Computed values

[r2SCAN with HSE06's shift] amorphous Ge0.29As0.33Se0.38 (remark: a learned potential made the glass; this method failed a lab check: Tauc gap, between like materials): calculated Tauc gap = 1.02 eV
[r2SCAN with HSE06's shift] amorphous HfLaZrOxNy (Hf:La:Zr = 54:26:20, O:N = 59:41) (remark: a learned potential made the glass): calculated Tauc gap = 3.32 eV, real part of the refractive index at 633 nm = 2.395
[r2SCAN with HSE06's shift] amorphous Si-N-H (30 at.% N and 25 at.% H, balance Si, 2.407 g/cc) (remark: a learned potential made the glass; this method failed a lab check: refractive index): real part of the refractive index at 633 nm = 2.626
[r2SCAN with HSE06's shift] amorphous Al0.4La0.38Hf0.22O1.61 (remark: a learned potential made the glass): calculated Tauc gap = 5.55 eV, real part of the refractive index at 633 nm = 1.941
[r2SCAN+rVV10] amorphous In49W19Sn18Zn14 oxide (remark: a learned potential made the glass): mass density = 6.761 g/cm³, tensile modulus = 96.3 GPa, cation coordination number (mean) = 5.48, mean bond distance = 2.065 Å, formation energy per atom = -1.89 eV per atom
[r2SCAN with HSE06's shift] amorphous In0.4Zn0.4Ga0.1Sn0.1O1.35 (remark: a learned potential made the glass): real part of the refractive index at 633 nm = 2.090
[r2SCAN+rVV10] amorphous Sn0.75W0.15In0.1O2.1 (remark: a learned potential made the glass): mass density = 6.738 g/cm³, tensile modulus = 118 GPa, cation coordination number (mean) = 5.88, mean bond distance = 2.055 Å, formation energy per atom = -1.82 eV per atom
[r2SCAN+rVV10] amorphous Si-B-H (18 at.% B and 5 at.% H, balance Si, 2.435 g/cc) (remark: a learned potential made the glass): tensile modulus = 130 GPa, average atomic coordination = 4.20, mean bond distance = 2.231 Å, formation energy per atom = 0.309 eV per atom, hydrostatic pressure P = 1.6 GPa
[r2SCAN] amorphous Ta0.66Al0.16Zn0.12Zr0.06O2.13 (remark: a learned potential made the glass): DC dielectric constant = 16.0
[r2SCAN] Co0.62W0.05B0.33 glass (remark: a learned potential made the glass): mass density = 8.883 g/cm³, average atomic coordination = 11.7, mean bond distance = 2.348 Å, formation energy per atom = -0.0113 eV per atom
[r2SCAN] amorphous La0.89Si0.11O1.555 (remark: a learned potential made the glass): DC dielectric constant = 24.5
[r2SCAN with HSE06's shift] amorphous Si54B27Mg19 oxide (remark: a learned potential made the glass): calculated Tauc gap = 7.00 eV, real part of the refractive index at 633 nm = 1.504
[r2SCAN] Ni0.73Zr0.21Co0.06 glass (remark: a learned potential made the glass): mass density = 8.495 g/cm³, average atomic coordination = 12.1, mean bond distance = 2.613 Å, formation energy per atom = -0.212 eV per atom
[r2SCAN+rVV10] amorphous In0.61Sn0.39O1.7 (remark: a learned potential made the glass): mass density = 6.852 g/cm³, tensile modulus = 121 GPa, cation coordination number (mean) = 5.80, mean bond distance = 2.125 Å, formation energy per atom = -1.79 eV per atom
[r2SCAN+rVV10] amorphous HfAlOxNy (Hf:Al = 71:29, O:N = 70:30) (remark: a learned potential made the glass): mass density = 8.446 g/cm³, tensile modulus = 175 GPa, cation coordination number (mean) = 5.64, mean bond distance = 2.066 Å, formation energy per atom = -2.96 eV per atom
[r2SCAN+rVV10] amorphous Hf0.51Zr0.29Si0.2O2 (remark: a learned potential made the glass): mass density = 6.792 g/cm³, tensile modulus = 126 GPa, cation coordination number (mean) = 5.90, mean bond distance = 2.048 Å, formation energy per atom = -3.53 eV per atom
[r2SCAN with HSE06's shift] amorphous Ge0.3Sb0.18Te0.52 (remark: a learned potential made the glass): real part of the refractive index at 1550 nm = 5.119
[r2SCAN with HSE06's shift] amorphous HfZrOxNy (Hf:Zr = 58:42, O:N = 76:24) (remark: a learned potential made the glass): calculated Tauc gap = 3.66 eV, real part of the refractive index at 633 nm = 2.350
[r2SCAN+rVV10] amorphous In0.17Sb0.12Te0.63Se0.08 (remark: a learned potential made the glass): mass density = 5.755 g/cm³, tensile modulus = 22.5 GPa, average atomic coordination = 2.95, mean bond distance = 2.846 Å, formation energy per atom = -0.140 eV per atom
[r2SCAN] amorphous Al62Ba20Si18 oxynitride with 34% N (remark: a learned potential made the glass): DC dielectric constant = 10.2
[r2SCAN+rVV10] amorphous Hf0.61Y0.27La0.12O1.805 (remark: a learned potential made the glass): mass density = 7.798 g/cm³, tensile modulus = 117 GPa, cation coordination number (mean) = 6.38, mean bond distance = 2.206 Å, formation energy per atom = -3.78 eV per atom
[r2SCAN+rVV10] amorphous Al0.8Zn0.2O1.4 (remark: a learned potential made the glass): mass density = 3.519 g/cm³, tensile modulus = 139 GPa, cation coordination number (mean) = 4.44, mean bond distance = 1.836 Å, formation energy per atom = -2.94 eV per atom
[r2SCAN with HSE06's shift] amorphous Ga–Ge–Sb–Te (30 at.% Ga, 20 at.% Ge, 20 at.% Sb and 30 at.% Te) (remark: a learned potential made the glass): real part of the refractive index at 1550 nm = 4.480
[r2SCAN with HSE06's shift] amorphous Zr0.46Hf0.31Ta0.23O2.115 (remark: a learned potential made the glass): calculated Tauc gap = 5.03 eV, real part of the refractive index at 633 nm = 2.164